First-principles data

Task: estimate the HISS result for arsenic substituting for aluminum (As_Al) in vanadium aluminum carbide MAX phase in P63/mmc (1 in 8).
Answer: mean density of states in a window of roughly ±0.4 eV centred on EF 0.406 states/eV per atom

Q: What does r2SCAN give for a neutral magnesium-on-gallium antisite (MgGa) (9-fold site) in hexagonal Ga4Mg6Ba in P-6m2 (33-atom cell)?
A: The mean density of states in a window of roughly ±0.4 eV centred on EF is 0.318 states/eV per atom.

Task: estimate the HISS result for tantalum substituting for zirconium (TaZr) in trigonal PdZrMg in P31m (1 in 9).
Answer: mean density of states in a window of roughly ±0.4 eV centred on EF 0.636 states/eV per atom

Q: What does HSE06 give for a neutral hydrogen interstitial (H_i) in orthorhombic BiAuOS in Cmme (32-atom cell)?
A: The mean density of states in a window of roughly ±0.4 eV centred on EF is 0.077 states/eV per atom.

Task: estimate the r2SCAN result for sulfur substituting for phosphorus (SP) (site 1 of 2) in orthorhombic Fe4ULiP4 in Cmmm (8.33% S).
Answer: mean density of states in a window of roughly ±0.4 eV centred on EF 0.673 states/eV per atom

Q: What does PBEsol give for a neutral tungsten-on-titanium antisite (WTi) (site 1 of 2) in trigonal W2TaTi2N5 in P3m1 (40-atom cell)?
A: The mean density of states in a window of roughly ±0.4 eV centred on EF is 0.403 states/eV per atom.

Q: What does LDA give for orthorhombic Sn2In6AgAu7 in Pmm2?
A: The mean density of states in a window of roughly ±0.4 eV centred on EF is 0.328 states/eV per atom.

Q: What does vdW-DF-cx give for iron substituting for tantalum (FeTa) (3-fold site) in hexagonal AlTa4C3 in P63/mmc (4.17% Fe)?
A: The mean density of states in a window of roughly ±0.4 eV centred on EF is 0.298 states/eV per atom.

Q: What does HSE06 give for gallium substituting for germanium (GaGe) (9-fold site) in tetragonal ordered Ta5Ge2.5Si0.5 in I422 (20% Ga)?
A: The mean density of states in a window of roughly ±0.4 eV centred on EF is 0.237 states/eV per atom.

Q: What does HSE12s give for tetragonal Ga4Zn3PtCa2 in P-4m2 (remark: doubtful)?
A: The mean density of states in a window of roughly ±0.4 eV centred on EF is 0.328 states/eV per atom.

Task: estimate the r2SCAN+SOC result for antimony substituting for iridium (SbIr) (next to 3 Ir and 7 Si) in monoclinic Ir4Si5 in P21/m (1 in 16).
Answer: mean density of states in a window of roughly ±0.4 eV centred on EF 0.192 states/eV per atom

Q: What does LDA give for a neutral magnesium-on-antimony antisite (MgSb) in orthorhombic Pt5Mg2Sb in Pbam (32-atom cell)?
A: The mean density of states in a window of roughly ±0.4 eV centred on EF is 0.280 states/eV per atom.